Calculated properties

B1-phase ZnO with Na occupying 8.33% and Al occupying 8.33% of cation sites, stress-free, one quasi-random Zn40Na4Al4O48 cell
functional: r²SCAN+rVV10
effective coordination number of O: 5.6
mean bond length of O: 2.104 Å

Ti2AlC (P63/mmc), F trapped at a vacancy of C, F next to 6 Ti, including the vacancy's formation, F taken from HF with release of H2, removed C referred to the pure element
functional: RPBE on rescaled r²SCAN geometries
remark: not checked against measurements
solution energy (without zero-point energy): 1.95 eV
solution energy (with zero-point energy from r2SCAN): 1.90 eV

beta-Ga2O3 (C2/m), Se on O's site, threefold (two octahedral Ga neighbors) O site, charge +2, Se relaxed off the site, no free-carrier scattering, 1e20 defects/cm³, averaged over directions
functional: HSE06 (partly with r²SCAN force constants) + T-matrix and Boltzmann transport
remark: the same calculation in r2SCAN missed its lab check on dopants that give free carriers; the defect's scattering is probably a little low
lattice thermal conductivity at 200 K: 17.4 W/(m K)
lattice thermal conductivity at 400 K: 9.29 W/(m K)
lattice thermal conductivity at 600 K: 6.51 W/(m K)

amorphous indium gallium oxide with an atomic In:Ga ratio of 2:1, O atom (bonded to 3 In and 1 Ga at 1.82 to 2.47 Å), defect-free, quenched sample 7
functional: r2SCAN meta-GGA
remark: such values missed their lab check; a learned potential made the glass
quadrupole coupling C_Q of ¹⁷O: -3.43 MHz
field-gradient asymmetry η: 0.73

TiAlN2 (I41/amd), Ar trapped at a vacancy of Al, Ar next to 6 N and 3 Ti and 5 Al, one Ti atom moved from its own site to a site of Al
functional: r2SCAN meta-GGA
remark: rough, from a coarse k-mesh
relaxation volume: 15.1 Å³

the reaction SiH2I2* → SiHI2* + H* on Si-terminated tetragonal MoSi2(112) precovered with 4.0 N(CH3)2 per nm², 1.24 nm² cell
functional: optB88-vdW//rev-vdW-DF2
remark: the same calculation in rev-vdW-DF2 missed its lab check on clean surfaces' barriers; it binds differently on the clean surface
energy of the transition state less that on the clean surface, both relative to the gas: 0.83 eV

cubic diamond (carbon), Ge_C–V_C pair, charge +1, spin 1/2, about C2h symmetry, nucleus: C with 4 C at 1.51 to 1.55 Å, 1.51 Å from the atom with the most spin, mean of 4 alike
functional: HSE06 hybrid DFT
principal ¹³C hyperfine value (smallest in size): -3.82 MHz
principal ¹³C hyperfine value (middle in size): -8.93 MHz
principal ¹³C hyperfine value (largest in size): -9.26 MHz
core-polarization part of the isotropic ¹³C hyperfine coupling: -0.66 MHz

O substituting for C, plus added H, near the SiO2/4H-SiC(11-20) interface, 2.5 Å into the 4H-SiC from interface 1
functional: HSE06 hybrid DFT
remark: one site in one model; this method missed its lab check
isotropic C-13 hyperfine coupling of the atom with the most spin (charge state +2): 55.2 MHz

added Mg atom in a-La2O3, charge +2, mean over cells
functional: r²SCAN+rVV10 on r²SCAN geometries
remark: not checked against measurements; a learned potential made the glass; may be too low, as a lower state was found; a lower path may be missing
barrier to migrate 10 Å from its lowest site: 3.09 eV

N_O defect near the interface between amorphous Al2O3 and the amorphous InGaZn4O7 beneath it, 1.0 Å into the amorphous InGaZn4O7 from interface 1, at a site bonded to 1 Al + 2 Ga + 1 Zn
functional: r2SCAN meta-GGA
remark: one site in one model; includes a wider rearrangement of the stack; not converged with the cell's size; the same calculation in HSE06 missed its lab check
effective correlation energy U (charge +3): 0.62 eV

4H-silicon carbide, antisite carbon on the silicon sublattice complexed with vanadium incorporated on the silicon sublattice, 4H polytype, charge 0, C1 symmetry, local vibrational mode: the highest of 6, mostly of atoms other than the defect's C, in a phonon gap
functional: HSE06 at r²SCAN's lattice
remark: its lab check passed, but had no case like this
harmonic wavenumber (96-site cell, one k-point): 733 cm-1

alpha-AlF3 (R-3c), interstitial Au
functional: r²SCAN with HSE06 band edges
remark: a lower state may be missing; spin-orbit coupling matters here, and is left out; less sure for a partly filled d or f shell; an unsure finite-size correction; the host's gap may be too narrow
transition level above valence band (+2/+1): 2.06 eV
transition level below conduction band (+2/+1): 8.45 eV

P substituting for Co at the Σ3 (112)[1-10] symmetric tilt grain boundary in fluorite CoSi2, 2.89 solute atoms per nm²
functional: LAK + Landauer transport
remark: the same calculation in r2SCAN missed its lab check on pure metals' clean boundaries; the solute changed the boundary's structure; may not be converged
specific resistance added to the clean boundary's: 0.41 fΩ m²
specific resistance: 2.21 fΩ m²
mean electron reflection probability: 64.1 %
Landauer conductance per area: 0.2900 ×10¹⁵ S/m²

amorphous In-Ga-Zn oxide (In:Ga:Zn = 2:1:2), O atom (bonded to 2 In and 1 Ga at 1.86 to 2.10 Å), defect-free, quenched sample 7
functional: HSE06 on r²SCAN geometries
remark: such values missed their lab check; a learned potential made the glass
quadrupole coupling C_Q of ¹⁷O: 6.31 MHz

ordered Hf0.5Zr0.5O2 (Pc), Sr_Hf–V_O pair, polar orthorhombic phase, Hf and Zr in alternate (001) planes, charge 0, on the O site with 2 Hf at 2.04 to 2.13 Å and 1 Zr at 2.17 Å, atom: Sr with 7 O at 2.32 to 2.81 Å, part of the defect
functional: PBEsol ΔSCF on r²SCAN geometries
remark: such values missed their lab check, which had only other elements
core-level Sr 3d binding-energy shift (relative to Sr on Hf's site at charge -2): 1.28 eV

amorphous In-Ga-Zn-O (In:Ga:Zn = 4:1:1), O atom (neighbours Zn at 1.96 Å (which has 4 O), In at 2.13 Å (5 O), In at 2.16 Å (4 O), In at 2.24 Å (5 O); 2.76 Å from the defect) at an O vacancy holding one H (charge +1; as H on metal; the missing O was bonded to 3 In; nearest metals In at 2.1 Å, In at 2.2 Å, In at 2.2 Å, In at 3.0 Å and In at 3.5 Å)
functional: HSE06 on r²SCAN geometries
remark: such values missed their lab check; a learned potential made the glass
quadrupole coupling C_Q of ¹⁷O: 0.85 MHz
field-gradient asymmetry η: 0.44

a single Fe adatom at a close-packed step of Ir(100)
functional: transition-state theory on RPBE with r²SCAN+rVV10's prefactor
remark: the same calculation in r2SCAN+rVV10 missed its lab check on barriers; the prefactor is assumed, and may be tenfold off
rate per path of descending the step by exchange (25 °C): 4.6e-13 s⁻¹
rate per path of descending the step by exchange (100 °C): 4.8e-08 s⁻¹
rate per path of descending the step by exchange (250 °C): 0.025 s⁻¹
rate per path of descending the step by exchange (400 °C): 37 s⁻¹

the aqueous equilibrium [Y(C6H6O7)(H2O)5]⁺ ⇌ [Y(C6H5O7)(H2O)5] + H⁺, ligand, in any protonation state: citrate
functional: PBE0-D3(BJ)/SMD//B3LYP-D4 with 12 explicit outer waters
remark: the same calculation in ωB97M-V/SMD missed its lab check; the method's mean absolute error on like measurements is 2.2 log units
pKa at 25 °C: 3.7

Ni2Al3 (P-3m1), Zn_Al, the lowest of the inequivalent sites, rich limits set by the pure elements or spontaneous vacancies, ignoring other compounds
functional: PBEsol on r²SCAN geometries
remark: not checked against measurements
solution energy (Ni-rich, Zn from bulk Zn): -0.26 eV
solution energy (Al-rich, Zn from bulk Zn): 0.78 eV

amorphous In-Ga oxide (In:Ga = 3:1), O atom (bonded to 3 In and 1 Ga; 2.68 Å from the defect) at an O vacancy holding one H (charge +1; as H on metal; the missing O was bonded to 3 In and 1 Ga; nearest metals Ga at 2.0 Å, In at 2.1 Å, In at 2.2 Å, In at 2.4 Å and In at 3.6 Å)
functional: HSE06 on r²SCAN geometries
remark: such values missed their lab check; a learned potential made the glass
quadrupole coupling C_Q of ¹⁷O: -2.03 MHz

N-covered W(110) at a coverage of 7.1 N atoms/nm², starting from the clean surface, reaction 1/2 N2(g) → N(surface), 0.85 nm² cell
functional: r²SCAN+rVV10
remark: this method missed its lab check
mean reaction energy (from zero up to this coverage): -2.02 eV
mean reaction energy (from 4.7 per nm² up to this coverage): -1.71 eV

InAl3As4 (P-43m), Pd on In's site, an ordered alloy, with the pure elements as reservoirs
functional: HSE06 hybrid DFT
remark: a hybrid suits this metal reservoir poorly; not checked against measurements
formation energy with Fermi level in mid gap: 1.68 eV
most stable charge with Fermi level in mid gap: -1 e
formation energy with Fermi level at valence band top (charge +1): 1.59 eV
formation energy with Fermi level at valence band top (charge 0): 1.91 eV
formation energy with Fermi level at valence band top (charge -1): 2.75 eV
formation energy with Fermi level at valence band top (charge -2): 4.32 eV

ZnO(10-10) (wurtzite, clean surface), C atom (in C6H14N; bonded to 3 H and C; one of 4 alike) of the adsorbed product of the step SiH3* → SiH2* + H* (earlier: SiH3(NiPr2) dissociates at its bond to NiPr2), coverage 0.75 per nm²
functional: r²SCAN on r²SCAN+rVV10 geometries
remark: the product may have lower forms
Bader charge of C (ground state): -0.01 e
Bader charge of C (with the core hole, counting its charge): -1.12 e
adsorbate's gain of Bader electrons with the core hole (which overstates the charge transfer): 0.19
range of the initial-state C 1s shifts over the like atoms (highest less lowest): 0.28 eV

bare Si(100), with buckled dimers (p(2×2)), band of the rock of CH3 bonded to N (mixed with the antisymmetric N-C stretch of CH3 bonded to N; the 3rd highest in wavenumber of 3 such; 2 modes per cell) at the reacting site after the step HfCp(NMe2)3 → Hf(C5H5)(NMe2)2* + NMe2*, 1.2 nm² cell
functional: r²SCAN+rVV10
remark: not checked against measurements; the product may have lower forms
infrared intensity (per cell, field normal to the surface): 2.9 km/mol

the reaction cyclo[CH(SiH)CHCHCHCH]* → (Cp)* + SiH* on Si/Ti-terminated C54-TiSi2(131) (axes a < b < c)
functional: RPBE//rev-vdW-DF2
activation barrier from the adsorbed reactant: 0.27 eV

α-cristobalite SiO2(101) surface with 4.9 NH2/nm², reaction N-H* + MgCp2 → N-Mg(C5H5)* + CpH (first ligand exchange), 1.63 nm² cell
functional: RPBE//r²SCAN+rVV10
remark: r2SCAN+rVV10 missed its lab check on barriers; the surface is metastable, as it has a lower form
activation barrier (largest rise from a minimum to a saddle): 0.86 eV
transition-state energy (relative to the separated reactants): 1.22 eV
reverse barrier (largest rise from a minimum to a saddle): 0.43 eV
overall barrier (largest rise from any state to a later one, desorption included): 1.22 eV

OH-terminated amorphous InGaZnO4 (6.9 OH nm⁻²), band of the O-H stretch of hydrogen-bonded OH bonded to Ga (one mode per cell) at the reacting site before the step O-HfCl3* + H2O → O-HfCl2(OH)* + HCl (earlier: HfCl4 binds at O-H and loses Cl as HCl), 1.2 nm² cell
functional: DFT (PBEsol)
remark: one small patch, and a learned potential made the glass; other bonds also changed, which the equation doesn't show
mean length of the stretching bonds: 0.988 Å

Mo (Im-3m), Sb migration by the vacancy mechanism, on Mo's site, paired with a vacancy of Mo
functional: r2SCAN meta-GGA
Bader charge of Sb (in the lowest state): -0.46 e
magnetic moment of Sb (in the lowest state): 0 μB
relaxation volume (in the lowest state): -2.4 Å³
shortest Sb-Mo distance (in the lowest state): 2.74 Å

amorphous indium zinc oxide with an atomic In:Zn ratio of 1:2, O atom (bonded to 2 In and 2 Zn; 3.60 Å from the defect) at interstitial H (charge +1; as a hydroxyl; nearest metals Zn at 2.3 Å, Zn at 2.5 Å, In at 2.7 Å, In at 2.7 Å and In at 2.7 Å)
functional: r2SCAN meta-GGA
remark: such values missed their lab check; a learned potential made the glass
quadrupole coupling C_Q of ¹⁷O: -3.62 MHz
field-gradient asymmetry η: 0.89

amorphous In-Ga-Zn oxide (In:Ga:Zn = 3:2:1), O atom (of a hydroxyl; neighbours Ga at 1.99 Å (which has 5 O), In at 2.25 Å (6 O), In at 2.28 Å (6 O); H at 1.008 Å; 1.01 Å from the defect) at interstitial H (charge +1; as a hydroxyl; nearest metals In at 2.6 Å, In at 2.6 Å, Ga at 2.6 Å, Ga at 2.7 Å and In at 3.0 Å)
functional: r²SCAN with a full core hole
remark: such values missed their lab check; a learned potential made the glass
shift of the onset of the O K-edge absorption (relative to the same atom without the defect): 1.92 eV
shift of the centroid of the O K-edge absorption (relative to the same atom without the defect): 0.92 eV

gas-phase reaction InCp + N2H4 = In(NH2NH) + CpH
functional: ωB97M-V//ωB97X-D3(BJ)
remark: this method missed its lab check on activation energies; the saddle lies below the separated products
activation enthalpy at 298 K (from separated reactants, singlet path): 107.6 kJ/mol

thermal ALD of RuAl on Al/Ru-terminated RuAl(110) using Ru(acac)3 followed by AlH(CH3)2, doses: 10 Pa for 2 s then 100 Pa for 10 s, with 5 s purges, acac: acetylacetonate
functional: a mean-field microkinetic model on RPBE//rev-vdW-DF2 (worse than guessing on published processes)
remark: this model missed its lab check; the precursor already loosens a ligand as it lands; the model has no sink for the precursor's carbon, so any that stays limits growth; no growth of RuAl, with solid C favoured; that may be false, as this functional puts deposition too far uphill; not yet steady
net Al growth per cycle (200 °C): 0.64 atoms/nm²
net Ru growth per cycle (200 °C): 0.00 atoms/nm²